DFT results

monoclinic zirconia (space group P21/c), zirconium-site chromium, charge -2, spin 2, about C1 symmetry, nucleus: Zr with 7 O at 2.05 to 2.32 Å, 3.52 Å from the atom with the most spin / PBEsol on HSE06 geometries (remark: hardly checked against measurements for such a metal; the isotropic part lacks core polarization) / axial ⁹¹Zr hyperfine coupling b (A∥ = a + 2b) -0.20 MHz